When the reaction Co(CH2CHCH2)(CO)3(g) + 2 SiH2Cl2(g) → CoSi2(s) + 3/2 C2H2(g) + 3 CO(g) + H2(g) + 4 HCl(g) is calculated with r2SCAN+rVV10//rev-vdW-DF2 (remark: this method missed its lab check, putting depositions too far uphill), the reaction energy (electronic) is 7.85 eV, the free energy of reaction, ΔGr, at 200 °C and a partial pressure of 1 bar for each gas is 3.17 eV, the free energy of reaction, ΔGr, at 300 °C and a partial pressure of 1 bar for each gas is 2.31 eV and the free energy of reaction, ΔGr, at 400 °C and a partial pressure of 1 bar for each gas is 1.45 eV.
We ran r2SCAN+rVV10//rev-vdW-DF2 on the overall reaction WBr₅(g) + (5/2) HCOOH(g) = W(s) + (5/2) CO₂(g) + 5 HBr(g) (remark: this method missed its lab check, putting depositions too far uphill) and found that its reaction energy (electronic) is 1.17 eV, its free energy of reaction, ΔGr, at 200 °C and a partial pressure of 1 bar for each gas is -1.73 eV, its free energy of reaction, ΔGr, at 300 °C and a partial pressure of 1 bar for each gas is -2.22 eV and its free energy of reaction, ΔGr, at 400 °C and a partial pressure of 1 bar for each gas is -2.71 eV.
We ran optB88-vdW//rev-vdW-DF2 on the reaction 1/2 Co2(CO)8(g) + 2 O2(g) → Co(s) + 4 CO2(g) (remark: this method missed its lab check, putting depositions too far uphill) and found that its reaction energy (electronic) is -9.45 eV, its free energy of reaction, ΔGr, at 200 °C and a partial pressure of 1 bar for each gas is -10.05 eV, its free energy of reaction, ΔGr, at 300 °C and a partial pressure of 1 bar for each gas is -10.19 eV and its free energy of reaction, ΔGr, at 400 °C and a partial pressure of 1 bar for each gas is -10.33 eV.
We ran optB88-vdW//rev-vdW-DF2 on TiI₄(g) + 10 SiH₂I₂(g) → TiSi₂(s) + 8 SiHI₃(g) + 6 H₂(g) (remark: this method missed its lab check, putting depositions too far uphill) and found that its reaction energy (electronic) is 0.19 eV, its free energy of reaction, ΔGr, at 200 °C and a partial pressure of 1 bar for each gas is -0.99 eV, its free energy of reaction, ΔGr, at 300 °C and a partial pressure of 1 bar for each gas is -1.20 eV and its free energy of reaction, ΔGr, at 400 °C and a partial pressure of 1 bar for each gas is -1.43 eV.
When the reaction NiCp2(g) + H2(g) → Ni(s) + 2 CpH(g) is calculated with optB88-vdW//rev-vdW-DF2 (remark: this method missed its lab check, putting depositions too far uphill), the reaction energy (electronic) is -0.92 eV, the free energy of reaction, ΔGr, at 200 °C and a partial pressure of 1 bar for each gas is -0.90 eV, the free energy of reaction, ΔGr, at 300 °C and a partial pressure of 1 bar for each gas is -0.93 eV and the free energy of reaction, ΔGr, at 400 °C and a partial pressure of 1 bar for each gas is -0.94 eV.
We ran r2SCAN+rVV10//rev-vdW-DF2 on the reaction Ru(hfac)2(CO)2(g) + 6 NH3(g) → Ru(s) + 6 HCN(g) + 6 CO(g) + H2(g) + 12 HF(g) (hfac: hexafluoroacetylacetonate) (remark: this method missed its lab check, putting depositions too far uphill) and found that its reaction energy (electronic) is 14.91 eV, its free energy of reaction, ΔGr, at 200 °C and a partial pressure of 1 bar for each gas is -0.17 eV, its free energy of reaction, ΔGr, at 300 °C and a partial pressure of 1 bar for each gas is -2.97 eV and its free energy of reaction, ΔGr, at 400 °C and a partial pressure of 1 bar for each gas is -5.77 eV.
When Mo(PF₃)₆(g) + 2 N₂O(g) → Mo(s) + 2 POF₃(g) + 4 PF₃(g) + 2 N₂(g) is calculated with rev-vdW-DF2 (remark: this method missed its lab check, putting depositions too far uphill), the reaction energy (electronic) is -3.04 eV, the free energy of reaction, ΔGr, at 200 °C and a partial pressure of 1 bar for each gas is -7.32 eV, the free energy of reaction, ΔGr, at 300 °C and a partial pressure of 1 bar for each gas is -8.12 eV and the free energy of reaction, ΔGr, at 400 °C and a partial pressure of 1 bar for each gas is -8.92 eV.
When the reaction Cu(hfac)(cod)(g) + 5/2 H2(g) + 4 O2(g) → Cu(s) + cod(g) + 5 CO2(g) + 6 HF(g) (cod: 1,5-cyclooctadiene, hfac: hexafluoroacetylacetonate) is calculated with RPBE//rev-vdW-DF2 (remark: this method missed its lab check, putting depositions too far uphill), the reaction energy (electronic) is -20.39 eV, the free energy of reaction, ΔGr, at 200 °C and a partial pressure of 1 bar for each gas is -23.46 eV, the free energy of reaction, ΔGr, at 300 °C and a partial pressure of 1 bar for each gas is -24.15 eV and the free energy of reaction, ΔGr, at 400 °C and a partial pressure of 1 bar for each gas is -24.84 eV.
We ran r2SCAN+rVV10//rev-vdW-DF2 on the reaction MoO2Cl2(g) + 10 SiH2Cl2(g) → MoSi2(s) + 5 SiHCl3(g) + SiCl2(g) + 2 SiO(g) + 5 H2(g) + 5 HCl(g) (remark: this method missed its lab check, putting depositions too far uphill) and found that its reaction energy (electronic) is 6.02 eV, its free energy of reaction, ΔGr, at 200 °C and a partial pressure of 1 bar for each gas is 1.87 eV, its free energy of reaction, ΔGr, at 300 °C and a partial pressure of 1 bar for each gas is 1.09 eV and its free energy of reaction, ΔGr, at 400 °C and a partial pressure of 1 bar for each gas is 0.30 eV.
When the reaction 7 Al(CH3CH(CH2)CH3)3(g) + ZrF4(g) → ZrAl3(s) + 4 Al(CH3CH(CH2)CH3)2F(g) + 13/2 CH3CH(CH3)CH3(g) + 13/2 CH3C(CH2)CH3(g) is calculated with optB88-vdW//rev-vdW-DF2 (remark: this method missed its lab check, putting depositions too far uphill), the reaction energy (electronic) is -0.57 eV, the free energy of reaction, ΔGr, at 200 °C and a partial pressure of 1 bar for each gas is -7.51 eV, the free energy of reaction, ΔGr, at 300 °C and a partial pressure of 1 bar for each gas is -8.89 eV and the free energy of reaction, ΔGr, at 400 °C and a partial pressure of 1 bar for each gas is -10.24 eV.
When the reaction Ir(hfac)(CO)2(g) + 1/2 N2H4(g) → Ir(s) + 2 CF3CHO(g) + HCN(g) + 2 CO(g) (hfac: hexafluoroacetylacetonate) is calculated with r2SCAN+rVV10//rev-vdW-DF2 (remark: this method missed its lab check, putting depositions too far uphill), the reaction energy (electronic) is 3.53 eV, the free energy of reaction, ΔGr, at 200 °C and a partial pressure of 1 bar for each gas is 0.34 eV, the free energy of reaction, ΔGr, at 300 °C and a partial pressure of 1 bar for each gas is -0.25 eV and the free energy of reaction, ΔGr, at 400 °C and a partial pressure of 1 bar for each gas is -0.84 eV.
When the reaction 5 Mo(CO)6(g) + 3 SiCl4(g) + 6 H2(g) → Mo5Si3(s) + 30 CO(g) + 12 HCl(g) is calculated with rev-vdW-DF2 (remark: this method missed its lab check, putting depositions too far uphill), the reaction energy (electronic) is 31.20 eV, the free energy of reaction, ΔGr, at 200 °C and a partial pressure of 1 bar for each gas is 10.06 eV, the free energy of reaction, ΔGr, at 300 °C and a partial pressure of 1 bar for each gas is 5.99 eV and the free energy of reaction, ΔGr, at 400 °C and a partial pressure of 1 bar for each gas is 1.99 eV.
When the reaction 2 Ni(acac)2(g) + 14 Al(CH3)2Cl(g) + 13/2 H2(g) → Ni2Al3(s) + 4 Al(acac)(CH3)2(g) + 7 Al(CH3)Cl2(g) + 13 CH4(g) (acac: acetylacetonate) is calculated with rev-vdW-DF2 (remark: this method missed its lab check, putting depositions too far uphill), the reaction energy (electronic) is -19.48 eV, the free energy of reaction, ΔGr, at 200 °C and a partial pressure of 1 bar for each gas is -17.49 eV, the free energy of reaction, ΔGr, at 300 °C and a partial pressure of 1 bar for each gas is -17.30 eV and the free energy of reaction, ΔGr, at 400 °C and a partial pressure of 1 bar for each gas is -17.08 eV.